initially bare wurtzite ZnO(10-10) with 4.5 O/nm² each replaced by 2 Cl, 1.34 nm² surface cell
functional: r2SCAN+rVV10
remark: a rebuilt layer, which a real surface needn't reach; from a provisional projection
average ICOHP of the Cl-Zn bonds for added Cl coordinated to 2 Zn: -1.81 eV
ICOBI bond index of the Cl–Zn bonds, averaged over added Cl with Zn coordination number 2: 0.26